First-principles data

crystal	symmetry	case	theory	remark	A_iso(¹¹⁵In) [MHz]	¹¹⁵In dipolar hyperfine coupling T (A∥ = A_iso + 2T) [MHz]
bixbyite In2O3	Ia-3	Mo on In's site next to a vacancy of In, charge +1, spin 1/2, on the In site with 6 O at a mean 2.18 Å and the In site with 6 O at a mean 2.19 Å, about C1 symmetry, nucleus: In with 6 O at 2.13 to 2.22 Å, 4.16 Å from the atom with the most spin	PBEsol on HSE06 geometries	this charge is never the stable one; the isotropic part lacks core polarization	-28.0	1.25
zinc-blende InP	F-43m	C on P's site next to P on In's site, charge 0, spin 1/2, about Cs symmetry, nucleus: In with 4 P at 2.56 to 2.58 Å, 2.58 Å from the atom with the most spin	DD-PBE0 on HSE06 geometries	the isotropic part lacks core polarization	234	11.9